Calculated properties

Si4O5N2-covered Si(001), O atom (bonded to 3 Si at 1.75 to 1.85 Å; 0.1 Å from the defect's centre; 0.3 Å into the amorphous Si4O5N2 from the interface) at an N vacancy (charge +1; 0.4 Å into the amorphous Si4O5N2 from the interface) in a stack / HSE06 (remark: one small model of the interface; atoms move off their sites) / ground-state intrinsic atomic orbital charge q_IAO of O: -0.83 e